First-principles data

Within r²SCAN with half a core hole, an O atom (neighbours In at 2.07 Å (which has 5 O), In at 2.11 Å (5 O), In at 2.12 Å (6 O)) in amorphous InGaZnO4 of low density (5.24 g/cm³) (defect-free, quenched sample 1, 1 eV broadening, energy scale calibrated to ZnO's measured peak) (remark: not checked against measurements; a learned potential made the glass) is found to have an O K-edge absorption cross section at the 1st of 3 peaks of 0.95 Mb, a σ$_{abs}$ at O K-edge peak 2 of 3 of 1.03 Mb and an O K-edge XAS peak height (absolute cross section, 3rd of 3 peaks) of 0.54 Mb.
A C atom (in CH3; bonded to 3 H, and to Al of the surface; one of 2 alike) of reacted GaMe3 (split into CH3Ga (on O) and 2 × CH3 (on Al)) on Al$_2$O$_3$(0001) (α phase, clean surface) (areal coverage of 0.73 per square nanometer) was studied in PBEsol ΔSCF on r²SCAN+rVV10 geometries (remark: its lab check passed, but had no case like this; other products may be lower), where its carbon 1s ionisation energy referred to the adsorbate-free surface's vacuum level after calibration against a single measured line equals 287.97 eV.
AlCpCl2 adsorbed on Al-terminated Al3Ta(110) was studied in rev-vdW-DF2 (remark: this method missed its lab check), where its E$_{ad}$ (negative = bound) equals -2.46 eV and its formation energy relative to Al(s), CH$_4$(g), HCl(g) and H$_2$(g) equals 1.20 eV.
monoclinic (P21/c) Hf0.5Zr0.5O2 with Ge on 6.25% of the cation sites (clamped to the polar phase's (111) plane at +3% biaxial strain, in its own lowest orientation, one quasi-random Hf15Zr15Ge2O64 cell) was studied in DFT-LDA (remark: not checked against measurements), where its min(a$_{pc}$, b$_{pc}$, c$_{pc}$) equals 4.924 Å, its median of the three pseudocubic lattice parameters equals 5.108 Å and its largest of the three pseudocubic cell lengths equals 5.268 Å.